Crystal & Space group & Theory & Remark & E_form [eV/atom] \\
\hline
TiW2Sb & P42/mmc & SevenNet-0 (machine-learned potential) & - & -0.12 \\
Tl2Ti2O7 & C2/m & N12 & doubtful: it includes the strain energy of another functional's geometry & -1.90 \\